{"compound": "cubic ZnPtIrMg", "space_group": "F-43m, #216", "method": "MACE-MPA-0 (machine-learned potential)", "volume per atom [Å³/atom]": 15}